## Ca3MgTe8 [R-3, #148]
DFT (PBE) results
remark: doubtful: it includes the strain energy of another functional's geometry
energy of mixing from MgTe2 and CaTe2 in the Pa-3 structure: 4.365 meV/atom